formula	system	theory	remark	transition-state energy (relative to the separated reactants) [eV]	activation barrier (from the adsorbed state) [eV]
amorphous SiO2 surface with an OH density of 4.1 nm⁻²	reaction [C11H19O2]* + HfCp(NMe2)3 → NMe2* + [C11H19O2]Hf(C5H5)(NMe2)2* (HfCp(NMe2)3 = (cyclopentadienyl)tris(dimethylamido)hafnium) at a full inhibitor layer of 2,2,6,6-tetramethyl-3,5-heptanedione (enol) (bound by Hthd + OH* → C11H19O2* + H2O; 1.4 per nm²), less one molecule per cell,, 1.45 nm² cell	ωB97M-V//r2SCAN+rVV10	not checked against measurements; an unconfirmed saddle; one patch of a glass that a learned potential made; the slab has a lower form	1.48	2.61